| formula | space group | case | method | remark | result |
|---|---|---|---|---|---|
| decomposition of adsorbed MoO2Br2 to adsorbed MoO2Br and adsorbed Br on silicon-terminated Mo3Si(110) with 8.9 preadsorbed silicon atoms per square nanometer | - | cell cross-section 1.35 nm^2 | rev-vdW-DF2 | this method missed its lab check on clean surfaces' barriers | activation energy from the adsorbed reactant 0.26 eV; transition-state energy referenced to the vapour-phase reactant -2.42 eV; ΔΔE_TS (covered − clean, each vs. gas phase) 0.46 eV |
| one O atom on free-standing monolayer 1H-MoS2 with one S vacancy in the upper face | - | - | rev-vdW-DF2 on r²SCAN+rVV10 geometries | r2SCAN+rVV10 missed the one such barrier measured; bonds of the sheet break open; the guest pulls one of the sheet's atoms from its place; partly strain, at r2SCAN+rVV10's lattice constant | energy at the permeation saddle point (free-atom limit taken as zero) -1.10 eV; permeation transition-state energy relative to ½ O2 1.96 eV; transition-state energy for passing through, relative to an adatom on the pristine sheet 2.52 eV |
| otherwise clean InP(110) surface | - | reaction H2(g) + Cl* → H* + HCl(g) (exchange with a surface group; the molecule's H atom bonds to the surface group's Cl atom, and the rest of the molecule stays on the surface) at a surface In atom, next to an H-covered P atom, in-plane cell area 1.47 nm² | ωB97M-V//r²SCAN+rVV10 | not checked against measurements | reaction energy from separated reactants to separated products 1.19 eV |
| quartz-type germanium dioxide | - | Ge monovacancy neighboring an O monovacancy, charge +1, spin 1/2, about C1 symmetry, nucleus: O with 1 O at 1.45 Å and 1 Ge at 1.81 Å, part of the defect, 2.82 Å from the atom with the most spin | HSE06 hybrid DFT | - | local p-channel spin population (PAW-sphere projection) 0.012 electrons |
| cubic yttrium oxide | - | Zr-on-Y substitution neighboring interstitial H, charge -1, C1 symmetry, local vibrational mode: the highest of 3 | r2SCAN meta-GGA | - | mode frequency (harmonic) 1184 cm^-1; ω_harm (defect H → D) 848 cm^-1 |
| one niobium atom incorporated on the nickel sublattice of NiAl at 1.4 Å below the aluminum-terminated (100) face | - | - | r²SCAN+rVV10 on rescaled rev-vdW-DF2 geometries | the same calculation in rev-vdW-DF2 missed its lab check on pure metals; the clean slab may be magnetic; metastable, as a structure with a displaced host atom lies lower | E_sub (Nb from Nb(s), Ni to FM Ni(s)) 1.70 eV |
| HfZrO4 | Pc | Ti on Hf's site next to Y on Hf's site, polar orthorhombic phase, Hf and Zr in alternate (001) planes, charge 0, spin 1/2, about C1 symmetry, nucleus: Hf with 7 O at 2.09 to 2.21 Å, 2.13 Å from the atom with the most spin | r²SCAN on HSE06 geometries | hardly checked against measurements for such a metal; a lower, rearranged state exists; the isotropic part lacks core polarization | A_iso(¹⁷⁷Hf) -17.4 MHz; dipolar ¹⁷⁷Hf hyperfine coupling constant T (A∥ = a_iso + 2T) -0.47 MHz |
| ALD surface step BH3* + Cl* → BH2* + HCl* on Ir(111) with 7.8 nm⁻² of preadsorbed Cl | - | cell cross-section 1.03 nm^2 | r²SCAN+rVV10//rev-vdW-DF2 | the same calculation in rev-vdW-DF2 missed its lab check on clean surfaces' barriers; the layer rearranges into a higher form than its reference, and a lower one may exist; the search may have missed a lower arrangement of the layer; further bonds break past the saddle | E_TS − E_IS, with the reactants adsorbed separately as the initial state 1.02 eV |
| gaseous RhCp(CO)(PF3) | - | name: carbonyl(cyclopentadienyl)(trifluorophosphine)rhodium | G0W0@ωB97X-D3(BJ)//ωB97X-D3(BJ) | not checked against measurements | IE of occupied level 13, numbered from the top with degenerate levels merged 15.7 eV; IE of occupied level 14, numbered from the top with degenerate levels merged 15.8 eV; IE of occupied level 15, numbered from the top with degenerate levels merged 15.9 eV; IE of occupied level 16, numbered from the top with degenerate levels merged 15.9 eV; IE of occupied level 17, numbered from the top with degenerate levels merged 17.1 eV; IE of occupied level 18, numbered from the top with degenerate levels merged 18.0 eV |
| bare Rh(111) surface | - | ordered monolayer of the phosphonic acid C2H7O3P (R-PO(OH)2 → RPO3H* + ½ H2, R = ethyl), surface density 3.22 molecules per nm², 1 in each cell | rev-vdW-DF2 | this kind of calculation missed its lab check; such changes were mostly too negative | work function shift ΔΦ on coating -1.48 eV |
| bixbyite In2O3 | Ia-3 | vacancy of In next to a vacancy of O, on the In site with 6 O neighbours at a mean 2.19 Å, net spin 1 μB at charge 0 and 0 μB at charge -1 | HISS | one charge is never the lowest (negative U); such values missed their lab check | ΔE_rel at q = 0, initial geometry q = -1 1.27 eV; Huang–Rhys factor for lattice relaxation after the charge-state change -1 → 0, evaluated in charge state 0 42; effective phonon energy at charge 0, 0/-1 configuration coordinate 27 meV; ΔE_rel at q = -1, initial geometry q = 0 1.34 eV; Huang–Rhys factor for lattice relaxation after the charge-state change 0 → -1, evaluated in charge state -1 40; effective phonon energy at charge -1, 0/-1 configuration coordinate 30 meV |
| H-terminated Ge(111) (one H per top Ge atom) with 9.6 H per nm² additionally adsorbed | - | 1.25 nm^2 surface supercell | HSE06//r²SCAN+rVV10 | a rebuilt layer, which a real surface needn't reach; r2SCAN+rVV10 missed its lab check on level shifts | E_v of the slab's upper half relative to E_vac -5.04 eV; CBM of the slab's upper half vs. vacuum -3.47 eV |
| NH3-assisted hydrolysis of the Si–Ge bond in the SiGe cluster model SiH(OH)2-GeH3 in aqueous solution | - | associative attack at 1 molar etchant, with 3 more water molecules included explicitly | LC-ωPBE-D3(BJ)/SMD//B3LYP-D4 | this method missed its lab check; ωB97M-V's barriers for Ge and SiGe are far above those from measured etch rates | Gibbs free energy barrier at 25 °C (largest rise from the reactants or any preceding minimum) 51.5 kJ/mol; log10 of the Eyring rate constant per bond (s⁻¹) at 25 °C and 1 M etchant 3.8 |
| titanium silicon carbide | P6_3/mmc, #194 | Y-on-Si substitution | PBEsol on r²SCAN geometries | not checked against measurements | dissolution energy of Y with elemental bulk Y and Si as reference states 2.18 eV |
| *CH2N(CH)CH2CH2N → *CHN(CH)CH2CH2N + *H on the Co/Si-terminated CoSi2(110) facet | - | - | RPBE//rev-vdW-DF2 | not checked against measurements | Δ_rE for separately adsorbed species -0.03 eV |
| Ge-on-In substitutional defect near the amorphous HfO2/amorphous In3GaZn2O8 heterointerface | - | z = 0.7 Å into a-In3GaZn2O8 (z = 0 at interface 2), bonding neighbors: 6 O | HISS | one site in one model; one charge is only metastable; the same calculation in HSE06 missed its lab check | (+1/0) charge transition level above the VBM of amorphous In3GaZn2O8 4.42 eV |